clean NiSi(010) surface (indexed in Pnma with b as the shortest axis), surface Ni atom (bonded to 5 Si, and to Ga of the adsorbate; 0.1 Å below the adsorbate-free surface's top heavy atom) beside reacted GaEt3 (split into C2H5Ga (on Ni) and 2 × C2H5 (on Si)), coverage 0.89 per nm²
functional: RPBE ΔSCF on r²SCAN+rVV10 geometries
remark: its lab check passed, but had no case like this; the thin slab distorts; the surface is metastable, as it has a lower form; other products may be lower
core-level Ni 2p3/2 binding-energy shift (relative to the substrate's own line): -0.46 eV